Simulation summary

[DFT (r2SCAN)] BaAuGe2 in #63, (100) slab, 11.8 Å thick layer: density of states within about 0.2 eV of the Fermi energy = 0.500 states/eV per atom
[optB88-vdW] PdZn3 in I4/mmm, (100) surface, 9.2 Å film: density of states within about 0.2 eV of the Fermi energy = 0.308 states/eV per atom
[DFT-PBEsol] corundum-type vanadium sesquioxide, (11-20) slab, 4.8 Å thick layer: density of states within about 0.2 eV of the Fermi energy = 0.554 states/eV per atom, spin polarization near E_F = 56.69 %, maximum local spin moment = 0.991 Bohr magnetons
[N12] V2WSi2 in #127, (100) slab, 16.1 Å thick layer: density of states within about 0.2 eV of the Fermi energy = 0.812 states/eV per atom
[DFT (r2SCAN)] rutile vanadium dioxide in #136, (101) slab, 4.8 Å thick layer: density of states within about 0.2 eV of the Fermi energy = 0.221 states/eV per atom, spin polarization near E_F = 100 %, maximum local spin moment = 0.898 Bohr magnetons
[MVS] Mg3Ga, (111) slab, thickness of about 12 Å, with substitution of the outermost Ga by Al (remark: doubtful): density of states within about 0.2 eV of the Fermi energy = 0.314 states/eV per atom
[r²SCAN+SOC] Ti2PdSi2 in #127, (100) slab, 9.3 Å thick layer: density of states within about 0.2 eV of the Fermi energy = 0.759 states/eV per atom
[DFT (r2SCAN)] ScMoC2, (11-20) slab, thickness ≈ 8 Å, indices referred to the ordered cell, Hf substituted for the outermost Sc: density of states within about 0.2 eV of the Fermi energy = 0.377 states/eV per atom, spin polarization near E_F = 33.45 %, maximum local spin moment = 0.839 Bohr magnetons
[WC] MoCo3 in #59, (100) slab, 8.0 Å thick layer: density of states within about 0.2 eV of the Fermi energy = 1.195 states/eV per atom, spin polarization near E_F = -31.10 %, maximum local spin moment = 1.030 Bohr magnetons
[DFT (r2SCAN)] Mg6Rh2Pd in #164, (0001) slab, 16.9 Å thick layer: density of states within about 0.2 eV of the Fermi energy = 0.300 states/eV per atom
[DFT-PBEsol] Zr2MnCu in P4/mmm, (110) surface, 6.8 Å film: density of states within about 0.2 eV of the Fermi energy = 0.978 states/eV per atom
[DFT (LDA)] BiIn3Te6 in #11, atomically thin sheet, 2 monolayers: density of states within about 0.2 eV of the Fermi energy = 0.130 states/eV per atom
[DFT-PBEsol] MgTi2C in #166, (11-20) slab, 7.7 Å thick layer: density of states within about 0.2 eV of the Fermi energy = 0.948 states/eV per atom
[DFT (r2SCAN)] MgZrZn2, (110) slab, thickness of about 12 Å, with substitution of the outermost Mg by Hf: density of states within about 0.2 eV of the Fermi energy = 0.614 states/eV per atom
[DFT-PBEsol] Zr3NbBi, (001) film, about 11 Å thick (on the ordered crystal's own axes), with Sb for the outermost Bi: density of states within about 0.2 eV of the Fermi energy = 1.304 states/eV per atom
[hybrid DFT (HSE06)] Sc4FeCo3, (100) slab, ≈9-Å-thick layer, film plane {110} in the underlying cubic frame: density of states within about 0.2 eV of the Fermi energy = 0.376 states/eV per atom, spin polarization near E_F = -33.46 %, maximum local spin moment = 2.566 Bohr magnetons
[r²SCAN+SOC] MoPd7 in #139, (100) slab, 7.8 Å thick layer: density of states within about 0.2 eV of the Fermi energy = 0.863 states/eV per atom
[DFT-PBEsol] Nb3Ru4Al in P4/mmm, (110) surface, 10.8 Å film: density of states within about 0.2 eV of the Fermi energy = 0.747 states/eV per atom
[DFT-PBEsol] IrB3 in #187, (11-20) slab, 8.7 Å thick layer: density of states within about 0.2 eV of the Fermi energy = 0.418 states/eV per atom
[DFT (LDA)] Y8Ag2Ga, (100) film, about 8 Å thick (on the ordered crystal's own axes), with Cu for the outermost Ag: density of states within about 0.2 eV of the Fermi energy = 1.155 states/eV per atom
[rev-vdW-DF2] LaYInGa, (110) slab, thickness of about 8 Å, with substitution of the outermost In by Sn: density of states within about 0.2 eV of the Fermi energy = 0.822 states/eV per atom
[DFT (r2SCAN)] YZn2Ge2 in #63: density of states within about 0.2 eV of the Fermi energy = 0.281 states/eV per atom
[WC] Au3GaSn in #11, (010) slab, 8.4 Å thick layer: density of states within about 0.2 eV of the Fermi energy = 0.349 states/eV per atom
[SOGGA] SrCu2Si2 in #139: density of states within about 0.2 eV of the Fermi energy = 0.321 states/eV per atom
[PBEsol+SOC] RhCo3 in #221: density of states within about 0.2 eV of the Fermi energy = 1.414 states/eV per atom, maximum local spin moment = 1.631 Bohr magnetons, magnitude of the largest atomic orbital magnetic moment = 0.075 Bohr magnetons
[r²SCAN+SOC] Nb2CN in #194, (11-20) slab, 4.7 Å thick layer: density of states within about 0.2 eV of the Fermi energy = 0.509 states/eV per atom
[DFT (r2SCAN)] SrPtAs, (11-20) slab, thickness ≈ 11 Å, indices referred to the ordered cell, Ba substituted for the outermost Sr: density of states within about 0.2 eV of the Fermi energy = 0.423 states/eV per atom
[DFT-PBEsol] Ti5In2Sb in #139, (100) slab, 8.3 Å thick layer: density of states within about 0.2 eV of the Fermi energy = 1.096 states/eV per atom
[r²SCAN+SOC] Sr2Cu in Pnma, (010) surface, 8.6 Å film: density of states within about 0.2 eV of the Fermi energy = 0.831 states/eV per atom
[DFT (r2SCAN)] Zr5NO2, (110) film, about 10 Å thick (on the ordered crystal's own axes), with Se for the outermost O: density of states within about 0.2 eV of the Fermi energy = 0.652 states/eV per atom
[DFT (LDA)] TiAuZn2 in #216, (110) slab, 6.6 Å thick layer: density of states within about 0.2 eV of the Fermi energy = 0.782 states/eV per atom
[DFT-PBEsol] TiWO3 in #12, (100) slab, 15.6 Å thick layer: density of states within about 0.2 eV of the Fermi energy = 0.432 states/eV per atom